formula, space group, functional, result
In₄N₂PSb, P3m1, PBEsol, lowest zone-centre optic mode frequency (negative when imaginary) 23.02 1/cm
Sr₃YAl₈, P3m1, PET-OMat-S (machine-learned potential), lowest zone-centre optic mode frequency (negative when imaginary) 92.96 1/cm
InAlPSb, Pmc21, PBEsol, "lowest zone-centre optic mode frequency (negative when imaginary) 31.77 1/cm; lattice thermal conductivity (κ_xx + κ_yy + κ_zz)/3 at 300 K 14.15 W m-1 K-1; mean phonon thermal conductivity κ_ph at 300 K, excluding phonon-isotope scattering 14.23 W m-1 K-1"
CuGeSb, P2₁3, PBEsol, lowest zone-centre optic mode frequency (negative when imaginary) 38.76 1/cm